First-principles data

## Au(100) with an Ir(100) overlayer, coincidence cell 2
r2SCAN+rVV10 results
work of separation: 3.56 J/m²
shortest distance across: 2.70 Å
contact potential: 0.665 eV

## Mg(0001) with a NdGa2(10-11) overlayer
r2SCAN+rVV10 results
work of separation: 1.60 J/m²
shortest distance across: 2.71 Å
contact potential: 0.0573 eV

## MgCO3(10-14) with a TiGa3(101) overlayer
r2SCAN+rVV10 results
remark: this method failed a lab check: work of separation
work of separation: 0.446 J/m²

## RbLaS2(10-14) with a TiSb2(101) overlayer
r2SCAN+rVV10 results
remark: this method failed a lab check: work of separation
work of separation: 0.658 J/m²

## P63/mmc Mg(10-10) on P21/c TaON(100)
r2SCAN+rVV10 results
remark: this method failed a lab check: work of separation
work of separation: 1.62 J/m²

## Bi2OS2(001) with a KMgF3(100) overlayer
r2SCAN+rVV10 results
work of separation: 0.808 J/m²
shortest distance across: 2.65 Å
interface dipole: -0.470 eV

## P4/mmm NbIr(100) on I4/mmm Bi2O2Te(101), fit 3
r2SCAN+rVV10 results
remark: this method failed a lab check: work of separation
work of separation: 2.53 J/m²

## InGaZnO4(11-20) with a ScVO4(101) overlayer
r2SCAN+rVV10 results
work of separation: 1.13 J/m²
shortest distance across: 1.98 Å
interface dipole: -0.929 eV

## hexagonal CuAlO2(10-10) with a Cu(100) overlayer
r2SCAN+rVV10 results
remark: this method failed a lab check: work of separation
work of separation: 1.07 J/m²

## Fm-3m Au(111) on P42/nmc ZrO2(100), fit 4
r2SCAN+rVV10 results
remark: this method failed a lab check: work of separation
work of separation: 0.962 J/m²

## TlI(001) with an AuSn4(110) overlayer
r2SCAN+rVV10 results
remark: this method failed a lab check: work of separation
work of separation: 0.454 J/m²

## HfGe2(021) with a Li(110) overlayer
r2SCAN+rVV10 results
work of separation: 1.83 J/m²
shortest distance across: 2.51 Å
contact potential: -1.50 eV

## P63/mmc Zr(0001) on I4/mcm SrS2(112)
r2SCAN+rVV10 results
remark: this method failed a lab check: work of separation
work of separation: 3.33 J/m²

## hexagonal MoS2(0001) with an In(101) overlayer
r2SCAN+rVV10 results
remark: this method failed a lab check: work of separation
work of separation: 0.521 J/m²

## P4/nmm SmSF(001) on Fd-3m Ge(110), fit 2
r2SCAN+rVV10 results
work of separation: 0.739 J/m²
shortest distance across: 2.47 Å
interface dipole: 0.0296 eV

## Al4C3(0001) with a CaS(100) overlayer
r2SCAN+rVV10 results
work of separation: 0.607 J/m²
shortest distance across: 2.51 Å
interface dipole: -0.522 eV

## ZnSnSb2(100) with a KCl(100) overlayer
r2SCAN+rVV10 results
work of separation: 0.115 J/m²
shortest distance across: 3.56 Å
interface dipole: -0.152 eV

## Mo3Al2C(110) with an Ag(110) overlayer
r2SCAN+rVV10 results
work of separation: 2.80 J/m²
shortest distance across: 2.57 Å
contact potential: 0.0652 eV

## Al4C3(0001) with an InSe(0001) (P6_3/mmc) overlayer
r2SCAN+rVV10 results
work of separation: 0.325 J/m²
shortest distance across: 3.16 Å
interface dipole: 0.0995 eV

## ZrGeTe4(010) with a Sb2Te2Se(0001) overlayer
r2SCAN+rVV10 results
work of separation: 0.209 J/m²
shortest distance across: 3.53 Å
interface dipole: -0.0913 eV

## cubic LaAlO3(110) with a Si(110) overlayer
r2SCAN+rVV10 results
work of separation: 2.06 J/m²
shortest distance across: 1.75 Å
interface dipole: 2.40 eV

## ScAl3(111) with a V6Si5(010) overlayer
r2SCAN+rVV10 results
work of separation: 2.87 J/m²
shortest distance across: 2.48 Å
contact potential: -0.0809 eV

## P6/mmm MgB2(10-10) on P-3m1 Pd3P2S8(0001)
r2SCAN+rVV10 results
remark: this method failed a lab check: work of separation
work of separation: 0.856 J/m²

## KBr(100) with an Al(100) overlayer
r2SCAN+rVV10 results
remark: this method failed a lab check: work of separation
work of separation: 0.227 J/m²

## Y3TaO7(010) with an AlGaN2(100) [wurtzite (11-20)] overlayer
r2SCAN+rVV10 results
work of separation: 1.48 J/m²
shortest distance across: 1.74 Å
interface dipole: -0.0486 eV

## Fm-3m PbTe(100) on Fm-3m CaS(100)
r2SCAN+rVV10 results
work of separation: 0.401 J/m²
shortest distance across: 3.03 Å
interface dipole: 0.495 eV

## P63/mmc Tl(0001) on P42/mnm Ti2N(110)
r2SCAN+rVV10 results
work of separation: 2.62 J/m²
shortest distance across: 2.88 Å
contact potential: 0.314 eV

## P63mc CdS(10-10) on P4/nmm AgLaOS(001)
r2SCAN+rVV10 results
work of separation: 0.837 J/m²
shortest distance across: 2.55 Å
interface dipole: 0.614 eV

## Sb2S3(101) with a BaCu2O2(001) overlayer, coincidence cell 2
r2SCAN+rVV10 results
work of separation: 0.918 J/m²
shortest distance across: 1.99 Å
interface dipole: -2.38 eV

## CdO(100) with a Sr4As2O(001) overlayer
r2SCAN+rVV10 results
work of separation: 0.979 J/m²
shortest distance across: 2.44 Å
interface dipole: -0.478 eV

## Pa-3 MgSe2(100) on Fm-3m CaTe(100)
r2SCAN+rVV10 results
work of separation: 0.756 J/m²
shortest distance across: 2.89 Å
interface dipole: 0.903 eV

## SnO2(100) with a Se(10-10) overlayer
r2SCAN+rVV10 results
work of separation: 0.357 J/m²
shortest distance across: 2.70 Å
interface dipole: -0.905 eV